First-principles data

Sr2ScPt4Zn3 in C222, Cu substituting for Zn (5-fold site), 1 in 9 / r2SCAN / density of states within about 0.4 eV of the Fermi energy: 0.415 states/eV per atom
orthorhombic titanium silicide Ti3Si in Cmcm, no. 63 / mBEEF (remark: doubtful: the cell's symmetry or starting geometry may have kept it from a lower structure) / density of states within about 0.4 eV of the Fermi energy: 0.941 states/eV per atom
hexagonal WC in P-6m2 / r²SCAN+SOC / density of states within about 0.4 eV of the Fermi energy: 0.142 states/eV per atom
triclinic La-In-Ga compound La3In3Ga in P-1, no. 2, neutral N at an interstitial site, 28-atom supercell / HSE12s / density of states within about 0.4 eV of the Fermi energy: 0.646 states/eV per atom
tetragonal Hf-Mn-Rh compound Hf4MnRh3 in P4/mmm, no. 123 / r2SCAN / density of states within about 0.4 eV of the Fermi energy: 0.609 states/eV per atom
orthorhombic Sc-Pd-Ga compound Sc4PdGa3 in Pmm2, no. 25, Hf atom occupying a Sc lattice site (next to 7 Ga), 1 out of 16 / PBEsol / density of states within about 0.4 eV of the Fermi energy: 0.783 states/eV per atom
tetragonal zirconium germanide Zr3Ge2 in P4/mbm, no. 127 / WC / density of states within about 0.4 eV of the Fermi energy: 0.709 states/eV per atom
hexagonal zirconium zinc nitride Zr4ZnN3 in P6_3/mmc, no. 194, Mg atom occupying a Zn lattice site, 1 out of 6 / PBEsol / density of states within about 0.4 eV of the Fermi energy: 0.431 states/eV per atom
Sr2Pd4Ga3Al in P-4m2, neutral Sr vacancy, 40-atom cell / PBEsol / density of states within about 0.4 eV of the Fermi energy: 0.517 states/eV per atom
tetragonal zirconium titanium vanadium carbide Zr2Ti3VC6 in P4/mmm, no. 123, Ta atom occupying a Zr lattice site, 1 out of 8 / r2SCAN / density of states within about 0.4 eV of the Fermi energy: 0.269 states/eV per atom
triclinic Ba-Sr-Ca compound Ba5Sr4Ca4 in P-1, no. 2 / r2SCAN / density of states within about 0.4 eV of the Fermi energy: 1.337 states/eV per atom
orthorhombic Ti4C3O in Cmmm, no. 65 / r²SCAN+D3(BJ)-ATM / density of states within about 0.4 eV of the Fermi energy: 0.307 states/eV per atom
orthorhombic calcium iridium oxide Ca2IrO4 in Cmmm, no. 65 / r²SCAN+SOC / density of states within about 0.4 eV of the Fermi energy: 0.380 states/eV per atom
Ti2Se3 in P-31c, neutral Ti vacancy (site 2 of 3), 40-atom cell / r2SCAN / density of states within about 0.4 eV of the Fermi energy: 0.622 states/eV per atom
cubic Zr-Fe-Co compound ZrFeCo4 in F-43m, no. 216, Pt atom occupying a Fe lattice site, 1 out of 4 / PBEsol / density of states within about 0.4 eV of the Fermi energy: 1.211 states/eV per atom / spin polarisation in the vicinity of the Fermi level: -62.29 % / total magnetic moment per cell: 28.04 Bohr magnetons / maximum local spin moment: 2.832 Bohr magnetons
CsCl-type RhIn in Pm-3m, no. 221 / SG4 / density of states within about 0.4 eV of the Fermi energy: 0.504 states/eV per atom
hexagonal V-Ir-Pt compound V2Ir3Pt3 in P-6m2, no. 187, neutral Ir on the Pt site, 24-atom supercell / OFR2 / density of states within about 0.4 eV of the Fermi energy: 0.823 states/eV per atom
YPtPdIn in F-43m, Cu substituting for Pt, 1 in 8 / HSE06 / density of states within about 0.4 eV of the Fermi energy: 0.394 states/eV per atom
trigonal iridium germanide IrGe4 in P3_121, no. 152 / r²SCAN+SOC / density of states within about 0.4 eV of the Fermi energy: 0.213 states/eV per atom
orthorhombic Ca-Pt-Pd-Sn compound Ca2PtPdSn4 in Amm2, no. 38, Au atom occupying a Pd lattice site, 1 out of 4 / r²SCAN+SOC / density of states within about 0.4 eV of the Fermi energy: 0.307 states/eV per atom
YPtP in P-6m2, Hf substituting for Y, 1 in 12 / PBEsol / density of states within about 0.4 eV of the Fermi energy: 0.391 states/eV per atom
Cr3Si in Pm-3n / r2SCAN / density of states within about 0.4 eV of the Fermi energy: 0.647 states/eV per atom
monoclinic Ni-Ag-Cu-Sn compound NiAg5Cu6Sn4 in Pm, no. 6, neutral Ag on the Cu site (next to 2 Ag, 4 Cu, 2 Ni and 4 Sn), 32-atom supercell / r2SCAN / density of states within about 0.4 eV of the Fermi energy: 0.293 states/eV per atom
rhombohedral molybdenum tungsten ruthenium germanide MoWRu6Ge8 in R3, no. 146 / r2SCAN / density of states within about 0.4 eV of the Fermi energy: 0.561 states/eV per atom / alloy formation enthalpy from the R3 parent compounds WRu3Ge4 and MoRu3Ge4: -2.910 meV atom⁻¹